First-principles data

PET-OMat-S (machine-learned potential) predicts that rock-salt NbC (space group Fm-3m) (+1.8% shear strain between [110] and [001]) has a ΔE vs. the undeformed cell of 1.230 meV atom⁻¹ and a shear stress component of 1.986 GPa.

GFN1-xTB (tight binding) predicts that GaAlP2 (space group R3m) ((0001) plane strained biaxially by +1.5%) has a ΔE vs. the undeformed cell of 4.554 meV atom⁻¹ and a ⟨σ∥⟩ (tension positive) of 2.171 GPa.

MACE-MPA-0 (machine-learned potential) predicts that RbCrF6 (space group R-3) ((0001) plane strained biaxially by -3.6%) (remark: doubtful) has a ΔE vs. the undeformed cell of 7.713 meV atom⁻¹ and a ⟨σ∥⟩ (tension positive) of -1.697 GPa.

MACE-MPA-0 (machine-learned potential) predicts that LaAgOSe (space group P4/nmm) (-2% [001] uniaxial strain) has a ΔE vs. the undeformed cell of 1.408 meV atom⁻¹ and a uniaxial stress (tension positive) of -1.112 GPa.

r²SCAN gives CaZr2TeO8 (space group Cmmm) ((001) plane strained biaxially by -3%) a ΔE vs. the undeformed cell of 24.16 meV atom⁻¹ and a ⟨σ∥⟩ (tension positive) of -10.34 GPa.

BLYP predicts that zinc blende gallium(III) antimonide (space group F-43m) ([110], [001] shear strain component = +6.75%) has a ΔE vs. the undeformed cell of 14.06 meV atom⁻¹ and a shear stress component of 1.993 GPa.

DFT-LDA gives tungsten tetrachloride oxide (space group I4) (biaxially strained by +1% in the (001) plane, cell otherwise fixed) a ΔE vs. the undeformed cell of 0.587 meV atom⁻¹ and a ⟨σ∥⟩ (tension positive) of 0.443 GPa.

DFT-LDA predicts that 3R-tungsten(IV) selenide (biaxially strained by +1% in the (0001) plane, cell otherwise fixed) has a ΔE vs. the undeformed cell of 2.888 meV atom⁻¹ and a ⟨σ∥⟩ (tension positive) of 2.434 GPa.

MACE-MPA-0 (machine-learned potential) gives AlB2-type zirconium boride ((10-10) plane strained biaxially by -1%) a ΔE vs. the undeformed cell of 3.868 meV atom⁻¹ and a ⟨σ∥⟩ (tension positive) of -5.984 GPa.

DFT-LDA gives HfPtSi (space group F-43m) (+1% [001] uniaxial strain) a ΔE vs. the undeformed cell of 0.807 meV atom⁻¹ and a uniaxial stress (tension positive) of 1.446 GPa.

GGA-PBEsol gives Ba2WO5 (space group Pnma) (+3.6% uniaxial strain along [100], other dimensions held) (remark: doubtful: two programs disagree under PBEsol) a ΔE vs. the undeformed cell of 6.642 meV atom⁻¹.

BEEF-vdW predicts that Mg5SSe4 (space group I4/mmm) ((001) plane strained biaxially by +0.75%) has a ΔE vs. the undeformed cell of 0.894 meV atom⁻¹ and a ⟨σ∥⟩ (tension positive) of 0.931 GPa.

PBEsol+D3 predicts that Te (space group P3121) (-0.5% uniaxial strain along [0001]) (remark: doubtful: it relaxed to a cell whose proportions differ from the given one's by over 8%) has a ΔE vs. the undeformed cell of 0.169 meV atom⁻¹ and a uniaxial stress (tension positive) of -0.331 GPa.

GGA-PBEsol gives SrCaO2 (space group I41/amd) (-1.5% uniaxial strain along [110]) a ΔE vs. the undeformed cell of 1.736 meV atom⁻¹ and a uniaxial stress (tension positive) of -2.448 GPa.

GGA-PBEsol gives Ga4Se3S5 (space group P1) (+2.4% biaxial strain in the (001) plane, other dimensions held) a ΔE vs. the undeformed cell of 5.679 meV atom⁻¹ and a ⟨σ∥⟩ (tension positive) of 1.556 GPa.

PET-MAD-S 1.6 (machine-learned potential) gives WPd2 (space group Immm) (+2% biaxial strain in the (001) plane) a ΔE vs. the undeformed cell of 16.79 meV atom⁻¹ and a ⟨σ∥⟩ (tension positive) of 8.714 GPa.